First-principles data

cubic Rb2SiF6 [Fm-3m] (+1% uniaxial strain along [111], other dimensions held) was studied in vdW-DF, where its total energy per atom referenced to zero strain equals 0.112 meV/atom and its longitudinal stress in uniaxial tension (+) or compression (−) equals 0.231 GPa.
Fe2AlB2 MAB phase (+0.5% biaxial strain in the (100) plane) was studied in SevenNet-l3i5 (machine-learned potential), where its total energy per atom referenced to zero strain equals 0.222 meV/atom and its mean in-plane stress (negative in compression) equals 0.795 GPa.
hexagonal Ag3As [P6_3cm] (+1.5% biaxial strain in the (0001) plane) was studied in PET-OMAD-S (machine-learned potential), where its total energy per atom referenced to zero strain equals 3.113 meV/atom and its mean in-plane stress (negative in compression) equals 1.856 GPa.
monoclinic Sr3Ge2As4 [P2_1/c] (+2% biaxial strain in the (001) plane) was studied in PET-MAD-S 1.6 (machine-learned potential), where its total energy per atom referenced to zero strain equals 4.765 meV/atom and its mean in-plane stress (negative in compression) equals 1.339 GPa.
Within MACE-MPA-0 (machine-learned potential), rhombohedral InAlNSb [R3m] (+1% biaxial strain in the (0001) plane) is found to have a total energy per atom referenced to zero strain of 1.086 meV/atom and a mean in-plane stress (negative in compression) of 0.778 GPa.
Within PET-MAD-S 1.6 (machine-learned potential), hexagonal Ba2Ag2PBi [P-6m2] (-1.5% biaxial strain in the (11-20) plane) is found to have a total energy per atom referenced to zero strain of 3.555 meV/atom and a mean in-plane stress (negative in compression) of -1.275 GPa.
Within DFT-PBEsol, hexagonal SmCo2Al3 [P6/mmm] (+1% biaxial strain in the (0001) plane) (remark: doubtful: the reference from which the result counts may be unsound) is found to have a total energy per atom referenced to zero strain of -0.236 meV/atom.
ZrO2 [P42/nmc] (-1.5% biaxial strain in the (110) plane) was studied in PET-OMat-S (machine-learned potential), where its total energy per atom referenced to zero strain equals 6.129 meV/atom and its mean in-plane stress (negative in compression) equals -5.913 GPa.